Calculated properties

Within r²SCAN, Cu2Ni2CsAs2 [R-3m] is found to have an atomic volume of 18.6 Å3/atom.

Within r²SCAN, Fe5Al4Si [P4/mmm] is found to have an atomic volume of 12.0 Å3/atom.